First-principles data

- c-BN(100) with a LiCl(100) overlayer: r²SCAN+rVV10 with HSE06 band edges valence offset (film less substrate) -2.28 eV, conduction offset (film less substrate) -0.177 eV
- CaSc2O4(001) with a CdTe(100) overlayer, coincidence cell 2: r²SCAN+rVV10 with HSE06 band edges valence offset (film less substrate) 1.96 eV, conduction offset (film less substrate) -1.94 eV
- ZrS3(001) with a CuBSe2(101) overlayer: r²SCAN+rVV10 with HSE06 band edges valence offset (film less substrate) 1.48 eV, conduction offset (film less substrate) 1.86 eV
- CaZn2As2(0001) with a rhombohedral InSe(0001) overlayer: r²SCAN+rVV10 with HSE06 band edges valence offset (film less substrate) -1.37 eV, conduction offset (film less substrate) -1.46 eV
- GaP(110) with an OsSi(110) overlayer: r²SCAN+rVV10 with HSE06 band edges valence offset (film less substrate) 1.07 eV, conduction offset (film less substrate) -0.349 eV
- Ge(100) with an InAs(100) overlayer: r²SCAN+rVV10 with HSE06 band edges valence offset (film less substrate) -0.912 eV, conduction offset (film less substrate) -1.29 eV [lab value: the interface of Ge with InAs: valence band offset 0.33 eV (Ge's edge is the higher)]
- tetragonal BaTiO3(110) with a Pb2ZrTiO6(100) [perovskite (110)] overlayer, coincidence cell 3: r²SCAN+rVV10 with HSE06 band edges valence offset (film less substrate) 0.542 eV
- P4/nmm SnO(001) on F-43m CdSe(100): r²SCAN+rVV10 with HSE06 band edges valence offset (film less substrate) 0.694 eV, conduction offset (film less substrate) -0.454 eV
- Pnma YCuS2(100) on Fd-3m Ge(100): r²SCAN+rVV10 with HSE06 band edges valence offset (film less substrate) -1.82 eV, conduction offset (film less substrate) 0.159 eV
- Cs2PbCl6(111) with a Sb2Te3(0001) overlayer: r²SCAN+rVV10 with HSE06 band edges valence offset (film less substrate) 2.27 eV, conduction offset (film less substrate) 0.0588 eV
- CrN(100) with a hexagonal BN(0001) overlayer: r²SCAN+rVV10 with HSE06 band edges valence offset (film less substrate) -2.26 eV, conduction offset (film less substrate) 1.64 eV
- MgRh2O4(111) with a TcP3(100) overlayer: r²SCAN+rVV10 with HSE06 band edges valence offset (film less substrate) 0.501 eV, conduction offset (film less substrate) -1.67 eV
- I4/mmm Ba2HfS4(110) on P63/mmc WSe2(0001): r²SCAN+rVV10 with HSE06 band edges valence offset (film less substrate) -1.08 eV, conduction offset (film less substrate) -0.874 eV
- CaZn2As2(10-11) with an AlN(10-10) overlayer: r²SCAN+rVV10 with HSE06 band edges valence offset (film less substrate) -2.82 eV, conduction offset (film less substrate) 1.61 eV
- P63mc MgTe(10-10) on Fm-3m Rb2SnCl6(100): r²SCAN+rVV10 with HSE06 band edges valence offset (film less substrate) 2.32 eV, conduction offset (film less substrate) 1.66 eV
- P21/c As2S3(010) on I-42d AgGaSe2(110): r²SCAN+rVV10 with HSE06 band edges valence offset (film less substrate) -0.670 eV, conduction offset (film less substrate) 0.646 eV